DFT results

Formula & Functional & Dopant-induced volume change ΔV [Å³] & Energy remaining after the dopant is removed [eV] & Absolute residual volume change after dopant removal [Å³] \\
\hline
P-on-Si substitution with 4 Co and 2 Si neighbours in the film of the a-Co0.50Si0.50-on-Si contact (site 2, sample 1) & r2SCAN & 2.67 & 0.0062 & 2.9 \\
Si0.5Ge0.5/amorphous Ti0.50(Si,Ge)0.50 interface (sample 7) with P in place of Si at site 1 of layer 3 (neighboring atoms: 3 Ge and 1 Si) & r2SCAN & -0.101 & 0.00010 & 0.042 \\
B-doped a-Ti0.50Si0.50/Si contact (wide-cell sample 7, dopant on Si site 8 in plane 4, with 4 Si neighbors) & r2SCAN & -12.4 & 0.0012 & 0.32 \\
substitutional S on Si site 3 (6 Ti and 2 Si neighbors) in layer 1 of the a-Ti0.50Si0.50/Si interface (sample 11) & r2SCAN & 4.49 & 1.20 & 0.14 \\
Si0.5Ge0.5/amorphous Ti0.33(Si,Ge)0.67 interface (sample 3) with Sn in place of Si at site 1 of layer 3 (neighboring atoms: 1 Ge and 3 Si) & r2SCAN & 7.56 & 0.00025 & 0.25 \\
B in a void of the film (site 1, with 3 Ti and 5 Ge as neighbours) at a contact of amorphous Ti0.50Ge0.50 on Ge, sample 2 & r2SCAN & 6.41 & 0.00035 & 0.061 \\
Ga-on-Ge defect in atomic layer 4 (site 4, next to 2 Ge and 2 Si atoms) of the Si0.5Ge0.5/amorphous Ti0.50(Si,Ge)0.50 junction, sample 1 & r2SCAN & -0.975 & 0.00051 & 0.059 \\
Sb for Si in plane 1 (site 5, with 4 Ti and 2 Si as neighbours) at a contact of amorphous Ti0.50(Si,Ge)0.50 on Si0.5Ge0.5, wide sample 4 & r2SCAN & 12.4 & 0.0019 & 0.067 \\
C-for-Ge substitution at site 3 in plane 1 of the a-Ti0.33(Si,Ge)0.67-on-Si0.5Ge0.5 contact (coordination 1 Ti + 2 Ge + 1 Si, sample 2) & r2SCAN & -6.86 & -0.0010 & 0.19 \\
S_Si at the a-Ti0.50(Si,Ge)0.50/Si0.5Ge0.5 contact (wide sample 5, layer 5, site 4, nearest neighbors: 4 Si) & r2SCAN & 3.79 & 0.00035 & 0.24 \\
P for Si in the film (site 10, with 4 Ti and 4 Si as neighbours) at a contact of amorphous Ti0.50Si0.50 on Si, sample 6 & r2SCAN & 0.574 & 0.0010 & 0.048 \\
As for Si in plane 3 (site 3, with 4 Si as neighbours) at a contact of amorphous Ni0.50Si0.50 on Si, sample 4 & r2SCAN & 2.38 & 0.00042 & 0.32 \\